| Formula | Space group | System | Theory | Remark | Result |
|---|---|---|---|---|---|
| m-ZrO2 | - | Cd_{Zr} center, charge -1, spin 1/2, about C1 symmetry, nucleus: O with 3 Zr at 2.08 to 2.17 Å and 1 O at 2.39 Å, 2.39 Å from the atom with the most spin | r2SCAN on HSE06 geometries | this charge is never the stable one; in a test radical the isotropic part was over 25% off the all-electron value | Fermi contact hyperfine coupling a_iso of ¹⁷O -41.2 MHz; ¹⁷O dipolar hyperfine coupling T (A∥ = a_iso + 2T) -33.3 MHz |
| alpha-Al2O3 | R-3c | Ca on Al's site next to a vacancy of O, charge +2, spin 1/2, about C1 symmetry, nucleus: O with 4 Al at 1.86 to 2.00 Å, 2.61 Å from the atom with the most spin | DD-PBE0 on HSE06 geometries | - | Fermi contact hyperfine coupling a_iso of ¹⁷O -2.78 MHz; ¹⁷O dipolar hyperfine coupling T (A∥ = a_iso + 2T) -4.65 MHz; nuclear quadrupole coupling constant of ¹⁷O 2.37 MHz; ∫(ρ↑ − ρ↓) dV over the atom's Voronoi cell 0.023 electrons |
| ferroelectric orthorhombic HfO2 | - | nearest-neighbor Zr_{Hf}–N_{O} pair, charge 0, spin 1/2, on the O site with 3 Hf at a mean 2.10 Å, about C1 symmetry, nucleus: O with 4 Hf at 2.13 to 2.24 Å, 2.78 Å from the atom with the most spin | r2SCAN on HSE06 geometries | the electron may be partly the host's own; in a test radical the isotropic part was over 25% off the all-electron value | Fermi contact hyperfine coupling a_iso of ¹⁷O -11.8 MHz; ¹⁷O dipolar hyperfine coupling T (A∥ = a_iso + 2T) -4.51 MHz |
| HfZrO4 | Pc | C on O's site next to Sc on Hf's site, polar orthorhombic phase, Hf and Zr in alternate (001) planes, charge 0, spin 1/2, on the O site with 2 Hf and 1 Zr at a mean 2.11 Å, about C1 symmetry, nucleus: O with 2 Zr at 2.12 to 2.25 Å, 1 Sc at 2.14 Å and 1 Hf at 2.21 Å, 2.75 Å from the atom with the most spin | PBEsol on HSE06 geometries | this charge is never the stable one | Fermi contact hyperfine coupling a_iso of ¹⁷O -12.2 MHz; ¹⁷O dipolar hyperfine coupling T (A∥ = a_iso + 2T) -5.07 MHz; nuclear quadrupole coupling constant of ¹⁷O -1.09 MHz; ∫(ρ↑ − ρ↓) dV over the atom's Voronoi cell 0.036 electrons |
| beta-Ga2O3 | C2/m, #12 | nearest-neighbor Mg_{Ga}–Hf_{Ga} pair, charge +1, spin 1/2, on the Ga site with 6 O at a mean 2.00 Å and the Ga site with 6 O at a mean 2.00 Å, about C1 symmetry, nucleus: O with 2 Ga at 1.81 to 1.82 Å and 1 Mg at 1.98 Å, 2.89 Å from the atom with the most spin | PBEsol on HSE06 geometries | - | Fermi contact hyperfine coupling a_iso of ¹⁷O -4.91 MHz; ¹⁷O dipolar hyperfine coupling T (A∥ = a_iso + 2T) -13.1 MHz; nuclear quadrupole coupling constant of ¹⁷O 4.39 MHz; ∫(ρ↑ − ρ↓) dV over the atom's Voronoi cell 0.085 electrons |
| HfSiO4 | I4_1/amd, #141 | nearest-neighbor V_{O}–Si_{Hf} pair, charge +1, spin 1/2, about Cs symmetry, nucleus: O with 1 Si at 1.63 Å and 2 Hf at 2.20 to 2.23 Å, 1.63 Å from the atom with the most spin | r2SCAN on HSE06 geometries | this charge is never the stable one; in a test radical the isotropic part was over 25% off the all-electron value | Fermi contact hyperfine coupling a_iso of ¹⁷O -70.4 MHz; ¹⁷O dipolar hyperfine coupling T (A∥ = a_iso + 2T) -14.8 MHz |
| hexagonal La2O3 | - | Cu_{La} center, charge -1, spin 1/2, about Cs symmetry, nucleus: O with 1 Cu at 1.93 Å and 3 La at 2.37 to 2.49 Å, 1.93 Å from the atom with the most spin, mean of 2 alike | DD-PBE0 on HSE06 geometries | - | Fermi contact hyperfine coupling a_iso of ¹⁷O -31.2 MHz; ¹⁷O dipolar hyperfine coupling T (A∥ = a_iso + 2T) -11.9 MHz; nuclear quadrupole coupling constant of ¹⁷O -3.25 MHz; ∫(ρ↑ − ρ↓) dV over the atom's Voronoi cell 0.068 electrons |
| anatase TiO2 | I41/amd | N on O's site next to Y on Ti's site, charge +1, spin 1/2, about Cs symmetry, nucleus: O with 1 N at 1.34 Å and 3 Ti at 2.03 to 2.66 Å, 1.34 Å from the atom with the most spin | HSE06 hybrid DFT | - | Fermi contact hyperfine coupling a_iso of ¹⁷O -33.0 MHz; ¹⁷O dipolar hyperfine coupling T (A∥ = a_iso + 2T) -52.6 MHz; nuclear quadrupole coupling constant of ¹⁷O -10.3 MHz; quadrupole asymmetry parameter 0.02; ∫(ρ↑ − ρ↓) dV over the atom's Voronoi cell 0.289 electrons; net s-electron spin within the atom's projector augmented-wave sphere 0.006 electrons |